Simulation summary

Compound & Symmetry & Case & Functional & Remark & Result & measured \\
\hline
SrMg$_{4}$O$_{5}$ & C2/m & - & MACE-MPA-0 (machine-learned potential) & - & isotropic shear modulus μ (Hill approximation) 66.83 GPa; Young's modulus (Voigt–Reuss–Hill average) 159.7 GPa; Poisson's ratio (Voigt–Reuss–Hill average) 0.195; longitudinal acoustic velocity (polycrystalline average) 6.812 km s⁻¹; speed of sound (shear waves, polycrystal) 4.196 km s⁻¹; Debye temperature from elastic constants 609.1 K & - \\
Rb2SrF2I2 & I4/mmm & - & SevenNet-0 (machine-learned potential) & - & isotropic shear modulus μ (Hill approximation) 10.83 GPa; Young's modulus (Voigt–Reuss–Hill average) 27.33 GPa; C$_{11}$ 52.18 GPa; C$_{12}$ 18.07 GPa; C$_{13}$ 7.07 GPa; C$_{33}$ 22.36 GPa & - \\
Hf$_{3}$W$_{2}$C$_{2}$N$_{3}$ & R3m & - & MACE-MPA-0 (machine-learned potential) & - & isotropic shear modulus μ (Hill approximation) 128.2 GPa; Young's modulus (Voigt–Reuss–Hill average) 333.0 GPa; C$_{11}$ 458.0 GPa; C$_{12}$ 189.9 GPa; C$_{13}$ 186.0 GPa; C$_{33}$ 446.2 GPa & - \\
La3NiN3 & P4/mmm & - & MACE-MPA-0 (machine-learned potential) & - & isotropic shear modulus μ (Hill approximation) 39.76 GPa; Young's modulus (Voigt–Reuss–Hill average) 106.2 GPa; C$_{11}$ 191.1 GPa; C$_{12}$ 66.05 GPa; C$_{13}$ 66.92 GPa; C$_{33}$ 190.6 GPa & - \\
HfZrSnSe$_{6}$ & P312 & - & r2SCAN+rVV10 & - & isotropic shear modulus μ (Hill approximation) 18.91 GPa; Young's modulus (Voigt–Reuss–Hill average) 47.39 GPa; C$_{11}$ 105.6 GPa; C$_{12}$ 30.66 GPa; C$_{13}$ 9.79 GPa & - \\
HfV3Ga2C2 & P3m1 & - & PET-OMAD-S (machine-learned potential) & - & isotropic shear modulus μ (Hill approximation) 107.5 GPa; Young's modulus (Voigt–Reuss–Hill average) 263.0 GPa; C$_{11}$ 285.2 GPa; C$_{12}$ 79.61 GPa; C$_{13}$ 104.5 GPa; C$_{33}$ 277.0 GPa & - \\
ordered In$_{0.2}$Al$_{0.8}$P$_{0.8}$As$_{0.2}$ & I-4 & on the lattice of GaAl4P4As & MACE-MPA-0 (machine-learned potential) & - & isotropic shear modulus μ (Hill approximation) 39.16 GPa; Young's modulus (Voigt–Reuss–Hill average) 104.7 GPa; C$_{11}$ 149.0 GPa; C$_{12}$ 79.14 GPa; C$_{13}$ 92.36 GPa; C$_{33}$ 138.2 GPa & - \\
LaPdAs & I4$_{1}$md & - & DFT-r2SCAN & - & isotropic shear modulus μ (Hill approximation) 35.78 GPa; Young's modulus (Voigt–Reuss–Hill average) 95.94 GPa; C$_{11}$ 151.9 GPa; C$_{12}$ 67.55 GPa; C$_{13}$ 71.99 GPa; C$_{33}$ 179.6 GPa & - \\
TaFe$_{2}$Al & P4/mmm & - & DFT-PBEsol & - & isotropic shear modulus μ (Hill approximation) 123.7 GPa; Young's modulus (Voigt–Reuss–Hill average) 313.2 GPa; C$_{11}$ 399.7 GPa; C$_{12}$ 156.3 GPa; C$_{13}$ 120.5 GPa; C$_{33}$ 414.0 GPa & - \\
Zn3Hg2SeTe4 & R3m & - & Stillinger-Weber (force field) & - & isotropic shear modulus μ (Hill approximation) 17.71 GPa; Young's modulus (Voigt–Reuss–Hill average) 47.45 GPa; C$_{11}$ 71.57 GPa; C$_{12}$ 36.80 GPa; C$_{13}$ 36.34 GPa; C$_{33}$ 81.94 GPa & - \\
Co$_{4}$NiCu$_{3}$ & R-3m & - & PET-OMat-S (machine-learned potential) & - & isotropic shear modulus μ (Hill approximation) 74.93 GPa; Young's modulus (Voigt–Reuss–Hill average) 197.2 GPa; C$_{11}$ 309.2 GPa; C$_{12}$ 129.6 GPa; C$_{13}$ 100.2 GPa; C$_{33}$ 331.6 GPa & - \\
Ag$_{3}$Ni$_{3}$Al & R3m & - & EAM (force field) & - & isotropic shear modulus μ (Hill approximation) 37.01 GPa; Young's modulus (Voigt–Reuss–Hill average) 100.3 GPa; C$_{11}$ 178.9 GPa; C$_{12}$ 90.21 GPa; C$_{13}$ 79.85 GPa; C$_{33}$ 181.6 GPa & - \\
Zr$_{3}$S & P6$_{3}$22 & - & DFT-r2SCAN & - & isotropic shear modulus μ (Hill approximation) 39.78 GPa; Young's modulus (Voigt–Reuss–Hill average) 107.1 GPa; C$_{11}$ 166.6 GPa; C$_{12}$ 87.20 GPa; C$_{13}$ 94.89 GPa; C$_{33}$ 158.7 GPa & - \\
Mg$_{4}$In$_{3}$Sn & P4/mmm & - & PET-OMat-S (machine-learned potential) & - & isotropic shear modulus μ (Hill approximation) 9.97 GPa; Young's modulus (Voigt–Reuss–Hill average) 27.71 GPa; C$_{11}$ 60.12 GPa; C$_{12}$ 31.19 GPa; C$_{13}$ 32.73 GPa; C$_{33}$ 66.06 GPa & - \\
Mg$_{2}$FeIr$_{4}$Ge$_{3}$ & P-4m2 & - & PET-OMat-S (machine-learned potential) & - & isotropic shear modulus μ (Hill approximation) 23.10 GPa; Young's modulus (Voigt–Reuss–Hill average) 65.80 GPa; C$_{11}$ 148.6 GPa; C$_{12}$ 138.0 GPa; C$_{13}$ 131.2 GPa; C$_{33}$ 223.6 GPa & - \\
PtTl$_{2}$F$_{6}$ & P-3m1 & - & DFT-PBEsol & - & isotropic shear modulus μ (Hill approximation) 9.65 GPa; Young's modulus (Voigt–Reuss–Hill average) 26.10 GPa; C$_{11}$ 50.30 GPa; C$_{12}$ 26.95 GPa; C$_{13}$ 20.73 GPa & - \\
Cu2CoI4 & Fmm2 & - & MACE-MPA-0 (machine-learned potential) & - & isotropic shear modulus μ (Hill approximation) 9.14 GPa; Young's modulus (Voigt–Reuss–Hill average) 23.31 GPa; Poisson's ratio (Voigt–Reuss–Hill average) 0.275; longitudinal acoustic velocity (polycrystalline average) 2.385 km s⁻¹; speed of sound (shear waves, polycrystal) 1.328 km s⁻¹; Debye temperature from elastic constants 139.0 K & - \\
nickel monosilicide & P4/mmm & - & CHGNet 0.3.0 (machine-learned potential) & - & isotropic shear modulus μ (Hill approximation) 41.45 GPa; Young's modulus (Voigt–Reuss–Hill average) 115.2 GPa; C$_{11}$ 214.2 GPa; C$_{12}$ 138.3 GPa; C$_{13}$ 153.0 GPa; C$_{33}$ 252.4 GPa & NiSi (Pnma): Young's modulus = 132 GPa (average in polycrystalline thin film) \\
ordered Cd$_{0.375}$Zn$_{0.625}$Te & R3m & - & PET-OMAD-S+D3(BJ) (machine-learned potential) & - & isotropic shear modulus μ (Hill approximation) 19.00 GPa; Young's modulus (Voigt–Reuss–Hill average) 50.61 GPa; C$_{11}$ 78.33 GPa; C$_{12}$ 35.64 GPa; C$_{13}$ 33.31 GPa; C$_{33}$ 91.04 GPa & - \\
PrRhNiGeSb & P4/nmm & - & PET-OMat-S (machine-learned potential) & - & isotropic shear modulus μ (Hill approximation) 55.47 GPa; Young's modulus (Voigt–Reuss–Hill average) 143.1 GPa; C$_{11}$ 180.8 GPa; C$_{12}$ 69.70 GPa; C$_{13}$ 86.50 GPa; C$_{33}$ 172.6 GPa & - \\
NaAuSe & P6$_{3}$/mmc & - & DFT-PBEsol & - & isotropic shear modulus μ (Hill approximation) 11.41 GPa; Young's modulus (Voigt–Reuss–Hill average) 31.36 GPa; C$_{11}$ 110.1 GPa; C$_{12}$ 93.18 GPa; C$_{13}$ 14.92 GPa; C$_{33}$ 30.72 GPa & - \\
ordered Cd$_{0.5}$Hg$_{0.5}$Se$_{0.875}$Te$_{0.125}$ & Pmm2 & - & PET-OMat-S (machine-learned potential) & - & isotropic shear modulus μ (Hill approximation) 14.11 GPa; Young's modulus (Voigt–Reuss–Hill average) 37.97 GPa; Poisson's ratio (Voigt–Reuss–Hill average) 0.345; longitudinal acoustic velocity (polycrystalline average) 3.044 km s⁻¹; speed of sound (shear waves, polycrystal) 1.480 km s⁻¹; Debye temperature from elastic constants 157.4 K & - \\
KNbSe$_{2}$ & P6$_{3}$/mmc & - & DFT-PBEsol & - & isotropic shear modulus μ (Hill approximation) 40.97 GPa; Young's modulus (Voigt–Reuss–Hill average) 101.3 GPa; C$_{11}$ 118.1 GPa; C$_{12}$ 39.99 GPa; C$_{13}$ 31.99 GPa & - \\
YbHOSe & P2$_{1}$/m & - & DFT-PBEsol & 4f levels left out & isotropic shear modulus μ (Hill approximation) 29.34 GPa; Young's modulus (Voigt–Reuss–Hill average) 77.64 GPa; Poisson's ratio (Voigt–Reuss–Hill average) 0.323; longitudinal acoustic velocity (polycrystalline average) 3.936 km s⁻¹; speed of sound (shear waves, polycrystal) 2.011 km s⁻¹ & - \\